orthorhombic Dy5Pd2In4 [Pbam] was studied in r2SCAN meta-GGA, where its E_form equals -0.81 eV per atom. Within r2SCAN meta-GGA, cubic Ba2InSnO6 [Fm-3m] is found to have an E_form of -2.24 eV per atom. trigonal barium aluminosilicate (BaAl2Si2O8) [P-3m1] was studied in r2SCAN meta-GGA, where its E_form equals -3.26 eV per atom. As measured, BaAl2Si2O8 (phase not stated) has a formation enthalpy of -3.3661 eV/atom (298 K). Within r2SCAN meta-GGA, monoclinic Ag5F2 [C2/m] is found to have an E_form of -0.68 eV per atom. Within r2SCAN meta-GGA, Zr2Cu2P3 [C2/m] is found to have an E_form of -0.92 eV per atom. monoclinic Sr5RhAu2 [C2/c] was studied in r2SCAN meta-GGA, where its E_form equals -0.48 eV per atom. Within r2SCAN+rVV10, AgSeCl [C2/m] is found to have an E_form of -0.38 eV per atom. Within r2SCAN meta-GGA, Y5Ga4 [C2/m] is found to have an E_form of -0.67 eV per atom. Within r2SCAN meta-GGA, orthorhombic V12NiGe3 [Pmmm] is found to have an E_form of -0.32 eV per atom. Within r2SCAN meta-GGA, tetragonal Ti2Cu2Al [P4_2/mnm] is found to have an E_form of -0.27 eV per atom. monoclinic RbAuPSe2S [C2/m] was studied in r2SCAN+rVV10, where its E_form equals -0.61 eV per atom. trigonal Y2H2IBr3 [P3m1] was studied in r2SCAN+rVV10, where its E_form equals -1.66 eV per atom. Within r2SCAN+rVV10, orthorhombic AuCOCl [Cmcm] is found to have an E_form of -0.53 eV per atom. Within r2SCAN meta-GGA, Cu5Au6Si [Immm] is found to have an E_form of 0.00 eV per atom. Within r2SCAN+rVV10, cubic Cs2TlRuCl6 [Fm-3m] is found to have an E_form of -1.56 eV per atom. monoclinic CaNiRhO4 [C2/c] was studied in r2SCAN+U, where its E_form equals -1.71 eV per atom. Within r2SCAN meta-GGA, tetragonal Sr5Si3F [I4/mcm] is found to have an E_form of -1.11 eV per atom. Pd7ZnSb2 [I4/mmm] was studied in r2SCAN meta-GGA, where its E_form equals -0.40 eV per atom. Within r2SCAN meta-GGA, rhombohedral KVSe2 [R-3m] is found to have an E_form of -1.17 eV per atom. Within r2SCAN+rVV10, triclinic C8H4Cl12CuN6 [P-1] is found to have an E_form of -0.14 eV per atom. Within r2SCAN meta-GGA, tetragonal Ca10Sn6F [I-42m] is found to have an E_form of -1.07 eV per atom. monoclinic Sr3Pt3Ga [C2/m] was studied in r2SCAN meta-GGA, where its E_form equals -0.90 eV per atom. Within r2SCAN meta-GGA, monoclinic Ca4RhIr [C2/c] is found to have an E_form of -0.34 eV per atom. rhombohedral Y8As3NSe4 [R-3m] was studied in r2SCAN meta-GGA, where its E_form equals -1.91 eV per atom. monoclinic C9H5CrNO4 [P2_1/c] was studied in r2SCAN+rVV10, where its E_form equals -0.34 eV per atom. Ba2NiPd3Sb4 [P-4m2] was studied in r2SCAN meta-GGA, where its E_form equals -0.78 eV per atom. Within r2SCAN meta-GGA, tetragonal La2MgP2 [P4/mbm] is found to have an E_form of -1.33 eV per atom. hexagonal CaPd6Ge4 [P-6m2] was studied in r2SCAN meta-GGA, where its E_form equals -0.63 eV per atom. Within r2SCAN meta-GGA, orthorhombic V6AuAl5 [Immm] is found to have an E_form of -0.37 eV per atom. Within r2SCAN+U, monoclinic Ca3Co2Si4O14 [Cm] is found to have an E_form of -2.79 eV per atom. monoclinic Tl3U2PuS6 [C2/m] was studied in r2SCAN+rVV10, where its E_form equals -1.40 eV per atom. monoclinic Rb2UBr4Cl2 [C2/m] was studied in r2SCAN+U, where its E_form equals -1.98 eV per atom.